Calculated properties

| compound | system | theory | remark | result |
|---|---|---|---|---|
| phosphosilicate glass with one P to eight Si (modelled as Si32P4O74) | reaction P-O + HF → P-F + H-O of one molecule with one P-O bond, at one 1.58 Å bond picked for a low transition state, with the attacked P bonded to 4 O, and the leaving O to 2 P at an angle of 132° to the bond | transition-state theory on r2SCAN+rVV10 | not checked against measurements; the glass is a bond-switching model; other bonds change too; the highest of 3 saddles; the molecule is no longer intact at the start; the H passes by way of another atom; rough, as the saddle's unstable mode wasn't resolved; a higher saddle may lie on the way; no tunnelling or back reaction | log10 of the pre-exponential factor in s⁻¹ at 25 °C, including the zero-point contribution 14.4; base-10 logarithm of the unimolecular rate constant in s⁻¹ for reaction of the pre-reactive complex at 400 °C 8.1; log10 of the pre-exponential factor in s⁻¹ at 400 °C, including the zero-point contribution 13.8; base-10 logarithm of the unimolecular rate constant in s⁻¹ for reaction of the pre-reactive complex at 900 °C 10.3; log10 of the pre-exponential factor in s⁻¹ at 900 °C, including the zero-point contribution 13.6 |
| hydrogenated amorphous silicon carbonitride (SiCN:H) with 39% H (modelled as Si36N22C28H54) | reaction Si-C + CH3OH → Si-OCH3 + H-C of one molecule with one Si-C bond, at one 1.89 Å bond picked as typical, with the attacked Si bonded to 3 N and 1 C, and the leaving C to 2 H and 2 Si at angles of 107°, 110° and 115° to the bond | transition-state theory on r2SCAN+rVV10 | not checked against measurements; the glass is a bond-switching model; no tunnelling or back reaction | log10 of the pre-exponential factor in s⁻¹ at 25 °C, including the zero-point contribution 13.2; base-10 logarithm of the unimolecular rate constant in s⁻¹ for reaction of the pre-reactive complex at 400 °C -11.7; reaction rate per bond at 400 °C in equilibrium with a gas reservoir at 1 bar (log10 of the value in s⁻¹) -15.3; log10 of the pre-exponential factor in s⁻¹ at 400 °C, including the zero-point contribution 12.0; base-10 logarithm of the unimolecular rate constant in s⁻¹ for reaction of the pre-reactive complex at 900 °C -1.9; reaction rate per bond at 900 °C in equilibrium with a gas reservoir at 1 bar (log10 of the value in s⁻¹) -7.0 |